| Crystal | Symmetry | Case | Method | Result |
|---|---|---|---|---|
| Nb5Pb | Cmmm, orthorhombic | sheared by +1.2% between the [001] and [100] axes | r2SCAN meta-GGA | avg. NN distance r_NN 2.839 Å; minimum first-shell coordination distance d_min of Pb 2.903 Å; distance from lead to the furthest atom in its first coordination sphere 3.497 Å |
| Sc6In2CN | P4/mmm, tetragonal | sheared by +2.25% between the [110] and [001] axes | r2SCAN meta-GGA | avg. NN distance r_NN 2.429 Å; minimum first-shell coordination distance d_min of C 2.254 Å; distance from carbon to the furthest atom in its first coordination sphere 2.266 Å |
| TiIrSi | Pnma | +1% uniaxial strain along [001], other dimensions held | r2SCAN meta-GGA | avg. NN distance r_NN 2.498 Å; minimum first-shell coordination distance d_min of Ti 2.705 Å; distance from titanium to the furthest atom in its first coordination sphere 2.917 Å |
| Zr6CO2 | P-31m, trigonal | with the lattice vectors of Ti6CO2 | r2SCAN meta-GGA | avg. NN distance r_NN 2.100 Å; average Zr-site bond length (3 nearest neighbors) 2.105 Å |
| In4AlP2Sb3 | C2, monoclinic | sheared by +3.6% between the [001] and [010] axes | r2SCAN meta-GGA | avg. NN distance r_NN 2.566 Å; minimum first-shell coordination distance d_min of In 2.568 Å; distance from indium to the furthest atom in its first coordination sphere 2.833 Å |
| Pt2Al3 | P-3m1, trigonal | sheared by +2.25% between the [0001] and [1-100] axes | r2SCAN meta-GGA | avg. NN distance r_NN 2.510 Å; minimum first-shell coordination distance d_min of Pt 2.494 Å; distance from platinum to the furthest atom in its first coordination sphere 2.989 Å |
| PbZnSeTe | P2/m, monoclinic | with the lattice vectors of PbCdSeTe | r2SCAN meta-GGA | avg. NN distance r_NN 2.941 Å; average Zn-site bond length (6 nearest neighbors) 2.933 Å |
| CsMg2Pb2As3 | Pmmm, orthorhombic | with the lattice vectors of CsMg2Cd2As3 | r2SCAN meta-GGA | avg. NN distance r_NN 2.894 Å; average Pb-site bond length (4 nearest neighbors) 2.846 Å |